First-principles data

Mn$_{2}$PtNi$_{9}$ (space group P4/mmm) / PET-OMat-S (machine-learned potential) / formation energy: -0.10 eV/atom
Ge$_{3}$Sn$_{3}$N$_{8}$ (space group P$\bar{6}$), (0001)-plane biaxial strain: -2.4% / GGA-PBE / lattice constant a: 8.307 Å / lattice constant c: 3.301 Å / density: 5.774 g/cm³ / mean distance to the nearest neighbour: 1.902 Å / shortest distance from Ge to its first shell of neighbours: 1.834 Å / longest distance from Ge to its first shell of neighbours: 1.910 Å
TiPtSe$_{4}$ (space group P$\bar{3}$m1), (0001)-plane biaxial strain: +2% / LDA (VWN) / density of states within about 0.2 eV of the Fermi level: 0.328 states/eV per atom
rutile vanadium(IV) oxide, (001)-plane biaxial strain: +0.8% / GGA-PBEsol (remark: doubtful) / spin polarisation near the Fermi level: 78.85 %